{"compound": "amorphous In-Zn mixed oxide with a molar In-to-Zn ratio of 1:3", "system": "Zn atom (bonded to 4 O; 3.39 Å from the defect) at an O vacancy holding one H (charge -1; as H on metal; the missing O was bonded to 2 In and 1 Zn; nearest metals Zn at 1.9 Å, In at 2.1 Å, In at 2.2 Å, Zn at 2.6 Å and Zn at 2.9 Å)", "method": "LAK on r2SCAN geometries", "remark": "such values missed their lab check; a learned potential made the glass; it may ionize in a larger cell; metals trap two of the electrons, and in HSE06 such forms are almost never as stable as charge +1", "quadrupole coupling C_Q of ⁶⁷Zn [MHz]": 11.0}
{"compound": "(101)-oriented alpha-cristobalite SiO2 with a silanol number of 4.9 OH/nm2 (all single silanols)", "system": "reaction O-InEt2* + NH3 → O-InEt(NH2)* + C2H6 (co-reactant's ligand exchange; following O-H* + InEt3 → O-InEt2* + C2H6; the grafted In is bonded to one O and one OH of the surface), 1.63 nm² cell", "method": "transition-state theory on rev-vdW-DF2//r2SCAN+rVV10", "remark": "r2SCAN+rVV10 missed its lab check on barriers; a lower path may exist", "log10 of the rate of crossing the barrier in s⁻¹ (from the gas at 1 Torr, per free site, 100 °C)": -2.3, "log10 of the rate of crossing the barrier in s⁻¹ (from the gas at 1 Torr, per free site, 200 °C)": -1.3, "log10 of the rate of crossing the barrier in s⁻¹ (from the gas at 1 Torr, per free site, 300 °C)": -0.5, "log10 of the rate of crossing the barrier in s⁻¹ (from the gas at 1 Torr, per free site, 400 °C)": 0.0, "log10 of the rate constant of crossing the barrier in s⁻¹ (from the adsorbed state, 100 °C)": -0.7, "log10 of the rate constant of crossing the barrier in s⁻¹ (from the adsorbed state, 200 °C)": 2.2}
{"compound": "Zr(NMe2)4 adsorbed on amorphous HfO2 with 6.7 F per nm²", "system": "coverage 0.84 per nm², intact", "method": "r2SCAN+rVV10", "remark": "one small patch, and a learned potential made the glass; the surface is metastable, as it has a lower form", "deformation energy of the surface [eV]": 0.63, "deformation energy of the adsorbate [eV]": 1.09, "interaction energy of the deformed adsorbate and surface [eV]": -4.69, "nonlocal dispersion term of the adsorption energy [eV]": -1.02}
{"compound": "amorphous InGaZnO4 with 6.9 OH per nm²", "system": "gain peak (mostly the O-H stretch of hydrogen-bonded OH bonded to In and Zn) in the infrared difference spectrum (after less before, reacting groups only, field normal to the surface, 20 cm-1 line width) of the step O-H* + O-AlMe2* → (O)2AlMe* + CH4 (earlier: AlMe3 monomer binds at O-H and loses Me as CH4), 1.2 nm² cell", "method": "r2SCAN+rVV10", "remark": "not checked against measurements; one small patch, and a learned potential made the glass; noisy force constants; the product may have lower forms", "infrared intensity gained (per cell, as that of one line of the same height) [km/mol]": 8.5}
{"compound": "GaN:Zn,Zr (8.33 and 8.33 cat%, respectively), layered hexagonal structure with the layers fixed flat", "system": "clamped to the wurtzite phase's (0001) plane at 0% biaxial strain, one quasi-random Ga40Zn4Zr4N48 cell", "method": "HSE06 on r2SCAN+rVV10 geometries", "remark": "not checked against measurements", "energy relative to the wurtzite film [meV per formula unit]": 447.4}
{"compound": "Ir(Me-amd)(CO)2 adsorbed on Ir(111) precovered with 5.0 C2H5 per nm²", "system": "1.61 nm² cell, Me-amd: N,N'-dimethylacetamidinate", "method": "rev-vdW-DF2", "shortest bond from adsorbate Ir to surface Ir [Å]": 2.65, "shortest bond from adsorbate C to surface Ir [Å]": 1.93, "longest Ir-N bond length within the adsorbate [Å]": 2.11, "longest C-N bond length within the adsorbate [Å]": 1.45, "C-C bond length within the adsorbate [Å]": 1.49, "longest Ir-C bond length within the adsorbate [Å]": 2.05}
{"compound": "amorphous Ga-Zn mixed oxide with a molar Ga-to-Zn ratio of 1:5", "system": "Zn atom (bonded to 5 O at 1.97 to 2.33 Å), defect-free, quenched sample 6", "method": "HSE06 on r2SCAN geometries", "remark": "such values missed their lab check; a learned potential made the glass", "quadrupole coupling C_Q of ⁶⁷Zn [MHz]": 25.0}
{"compound": "Co(CO)3(NO) adsorbed on Si-terminated CoSi2(111) precovered with 5.4 N per nm²", "system": "1.12 nm² cell", "method": "r2SCAN+rVV10//rev-vdW-DF2", "remark": "the same calculation in rev-vdW-DF2 missed its lab check on clean surfaces; the surface itself rearranges; the layer rearranges into a higher form than its reference, and a lower one may exist; the layer has a lower arrangement that the search missed; may include a further rebuilding of the surface; the layer is metastable; it binds differently on the clean surface", "change in adsorption energy from the clean surface (positive if weaker) [eV]": -1.57}
{"compound": "TaSi2", "space_group": "P6222, #180", "system": "point defect La_Ta", "method": "optB86b-vdW on r2SCAN geometries", "remark": "not checked against measurements", "solution energy (against bulk La and bulk Ta) [eV]": 3.70}
{"compound": "HfZrO4", "space_group": "Pc, #7", "system": "C_O–C_O pair, polar orthorhombic phase, Hf and Zr in alternate (001) planes, charge +1, spin 1/2, on the O site with 2 Hf and 2 Zr at a mean 2.19 Å and the O site with 2 Hf and 2 Zr at a mean 2.19 Å, about C1 symmetry, nucleus: Zr with 5 O at 2.04 to 2.25 Å and 2 C at 2.24 to 2.27 Å, 2.24 Å from the atom with the most spin", "method": "r2SCAN on HSE06 geometries", "remark": "not checked against measurements; this charge is never the stable one; the sign means little, as η is near 1", "quadrupole coupling eQVzz/h of ⁹¹Zr [MHz]": 32.7}
{"compound": "first transition state for Ge-Si bond cleavage by HF with H3O⁺ in the SiGe cluster model GeH(SiH3)2-SiH3 in water", "system": "3 further explicit waters, etchant at 1 mol/L, its parts already together, dissociative path; at this point: Ge-Si breaks and 2 H transfers", "method": "ωB97M-V/SMD//B3LYP-D4", "Ge-Si Wiberg bond order (bond to the leaving group)": 0.47, "intrinsic atomic orbital charge on the central Ge [e]": 0.07, "intrinsic atomic orbital charge on the leaving Si [e]": 0.62}
{"compound": "interstitial H near the interfaces of Hf0.5Zr0.5O2 on an interfacial SiO2 layer on Si(001)", "system": "0.7 Å into the amorphous SiO2 from interface 2, the first interface of SiO2 with Hf0.5Zr0.5O2, bonded to 1 O at charge +1, bonded to 1 Hf + 1 Zr at charge -1", "method": "HSE06 hybrid DFT", "remark": "one site in one model; the H stays a proton, with its electrons on the stack's own atoms; its depth differs with its charge; this method missed its lab check", "effective correlation energy U (charge 0) [eV]": -2.12}
{"compound": "(-111)-oriented monoclinic ZrO2 after surface hydroxylation (4.5 × 10¹⁴ OH/cm² in bridging sites)", "system": "surface Zr atom (bonded to 6 O and H, and to C of the adsorbate; 1.3 Å below the adsorbate-free surface's top heavy atom) beside intact adsorbed InMe3, coverage 0.75 per nm²", "method": "HSE06 ΔSCF on r2SCAN+rVV10 geometries", "remark": "its lab check passed, but had no case like this; its calibration, in a metal, may not carry over; a bond of the surface opens; less sure for a transition metal in a compound", "core-level Zr 3d5/2 binding energy (from the vacuum level of the adsorbate-free surface, calibrated to one measured line) [eV]": 186.46}
{"compound": "MoOCl4(ads) → MoCl4(ads) + O(ads) on Mo(321) at a B precoverage of 16.2 nm⁻²", "system": "1.11 nm² cell", "method": "harmonic transition-state theory on rev-vdW-DF2", "remark": "this method missed its lab check on clean surfaces' barriers; it may split as it lands; the search may have missed a lower arrangement of the layer; the barrier may be far too high, as the top wasn't joined to the reactant; no saddle, as the path falls straight to the products; may be too fast, as any rise to the separated fragments isn't counted", "log10 of the forward rate constant in s⁻¹ (200 °C)": 6.5, "log10 of the forward rate constant in s⁻¹ (300 °C)": 7.5, "log10 of the forward rate constant in s⁻¹ (400 °C)": 8.2}
{"compound": "interfacial N dangling bond backed by three Ga, with F added, in Si3N4 on the polar faces of GaN", "system": "1.1 Å into the GaN from interface 2, the N face, (000-1), of GaN against Si3N4", "method": "HSE06 hybrid DFT", "remark": "one site in one model; a lower structure may be missing; the passivant doesn't stay bonded at the defect; the defect moves or rebonds away from this site; its depth differs with its charge; this method missed its lab check", "transition level above valence band of GaN (-1/-2) [eV]": 1.71}
{"compound": "unterminated wurtzite-phase ZnO(10-10)", "system": "recoil ejection of Zn from the surface, kick 25° from the outward normal at a random open azimuth to the Zn atom, which has 3 Zn-O bonds to the surface and lies 0.34 Å below the highest atom, 1.34 nm² cell at 0 K, one trajectory after a recoil of 9.671 eV", "method": "r2SCAN molecular dynamics", "rise of the Zn (at 11.55 fs) [Å]": 0.55, "rise of the Zn (at 22.68 fs) [Å]": 1.04, "rise of the Zn (at 35.76 fs) [Å]": 1.53, "rise of the Zn (at 51.78 fs) [Å]": 2.01, "rise of the Zn (at 72.76 fs) [Å]": 2.51, "rise of the Zn (at 102.76 fs) [Å]": 3.01}
{"compound": "the gas-phase dissociative electron attachment e⁻ + ZrCl3(OAc) → ZrCl2(OAc) + Cl⁻", "method": "CCSD(T)//ωB97X-D3(BJ)", "remark": "not checked against measurements", "thermochemical threshold energy at 0 K [eV]": 1.22}
{"compound": "amorphous Ga-Zn oxide (Ga:Zn = 1:2)", "system": "O atom (neighbours Zn at 1.89 Å (which has 4 O), Zn at 2.02 Å (4 O), Zn at 2.07 Å (4 O), Zn at 2.16 Å (4 O)), defect-free, quenched sample 7, rearranged to a lower form, 1 eV broadening, energy scale calibrated to ZnO's measured peak", "method": "r2SCAN with half a core hole", "remark": "not checked against measurements; a learned potential made the glass", "peak cross-section of the O K-edge absorption (1st of 4 peaks) [Mb]": 1.01, "peak cross-section of the O K-edge absorption (2nd of 4 peaks) [Mb]": 1.10, "peak cross-section of the O K-edge absorption (3rd of 4 peaks) [Mb]": 0.61, "peak cross-section of the O K-edge absorption (4th of 4 peaks) [Mb]": 0.53}
{"compound": "gas-phase dissociation WO2Et2 → WO2Et + C2H5", "method": "CCSD(T)//ωB97X-D3(BJ)", "remark": "not checked against measurements", "bond dissociation energy at 0 K [eV]": 3.21}
{"compound": "CdS", "space_group": "F-43m, #216", "system": "in tension along [100], other stresses relaxed", "method": "r2SCAN meta-GGA", "remark": "past the first instability in r2SCAN", "strain energy (at 40% tensile strain) [meV/atom]": 522.2, "strain energy (at 42.5% tensile strain) [meV/atom]": 590.4, "strain energy (at 45% tensile strain) [meV/atom]": 661.0, "strain energy (at 47.5% tensile strain) [meV/atom]": 733.2, "strain energy (at 50% tensile strain) [meV/atom]": 806.0, "strain energy (at 52.5% tensile strain) [meV/atom]": 878.5}
{"compound": "wurtzite AlN", "space_group": "P63mc", "system": "interstitial N next to interstitial N, charge +1, spin 1/2, about C1 symmetry, nucleus: N with 2 N at 1.34 to 1.39 Å and 1 Al at 1.78 Å, part of the defect, 1.34 Å from the atom with the most spin", "method": "r2SCAN on HSE06 geometries", "remark": "in a test radical the isotropic part was over 25% off the all-electron value", "isotropic ¹⁴N hyperfine coupling a [MHz]": 26.1, "axial ¹⁴N hyperfine coupling b (A∥ = a + 2b) [MHz]": 19.5}
{"compound": "Si", "system": "Au_Si–Ga_Si pair, charge 0, spin 1, about C3v symmetry, nucleus: Au with 3 Si at 2.42 Å and 1 Ga at 2.66 Å, part of the defect and with the most spin", "method": "HSE06 hybrid DFT", "remark": "the ground state is unsure", "net spin on the atom (in its Voronoi cell) [electrons]": 0.335, "net s spin on the atom (in its PAW sphere) [electrons]": -0.009, "net p spin on the atom (in its PAW sphere) [electrons]": 0.166, "net d spin on the atom (in its PAW sphere) [electrons]": 0.067}
{"compound": "amorphous In-Zn mixed oxide with a molar In-to-Zn ratio of 2:1", "system": "O atom (bonded to 3 In and 1 Zn; to 2 In and 1 Zn without the defect; 2.97 Å from the defect) at an O vacancy with one H 3.1 Å away (charge -1; as H on metal; the missing O was bonded to 3 In; the metals nearest to the vacant site are In at 1.5 Å, In at 2.1 Å, In at 2.4 Å, Zn at 2.4 Å and In at 3.6 Å)", "method": "HSE06 on r2SCAN geometries", "remark": "such values missed their lab check; a learned potential made the glass; it may ionize in a larger cell; metals trap two of the electrons, and in HSE06 such forms are almost never as stable as charge +1; includes a lasting rearrangement of the glass", "quadrupole coupling C_Q of ¹⁷O [MHz]": -1.55}
{"compound": "an adlayer of atomic N on Al/Cu-terminated η2-CuAl(001) (axes b < c < a)", "system": "1.23 nm² cell", "method": "r2SCAN+rVV10//rev-vdW-DF2", "remark": "not checked against measurements; the surface itself rearranges; at best metastable in rev-vdW-DF2; may be far too high, as forms that rebuild the surface were set aside", "mean formation energy per adsorbate (10.6 per nm², against N2(g)) [eV]": -0.85}